a C vacancy near the interface of SiO2 on 4H-SiC(11-20), 0.8 Å into the 4H-SiC from interface 2, at a site bonded to 1 O + 3 Si
functional: HISS
remark: one site in one model; a metastable level in HSE06; a charge may be bound only by the small cell; an unsure charge correction; the same calculation in HSE06 missed its lab check
(-2/-3) charge transition level above the VBM of 4H-SiC: 1.12 eV